First-principles data

rev-vdW-DF2 gives C<sub>2</sub>H<sub>5</sub> overlayer on RuAl(110) with both Al and Ru exposed (1.01 nm² surface supercell) a φ (coverage 7.9 nm⁻²) of 3.32 eV, a mean Bader charge per adsorbate at 7.9 per nm² of -0.43 e, a φ (coverage 8.9 nm⁻²) of 3.60 eV and a mean Bader charge per adsorbate at 8.9 per nm² of -0.41 e.